Simulation summary

PET-OMat-S (machine-learned potential) run on Ni3CoGe2 (P4mm), biaxially strained by +1.6% in the (001) plane finished: volume per atom = 12.6 A^3/atom
r²SCAN+SOC run on Ru5Pt4 (I4/mmm), +3% uniaxial strain along [110] finished: volume per atom = 14.4 A^3/atom
SOGGA run on ZnCd5Se4Te2 (P3m1) finished: volume per atom = 28.8 A^3/atom
vdW-DF-C09 run on Ag2CaSi2 (I4/mmm) finished: volume per atom = 18.9 A^3/atom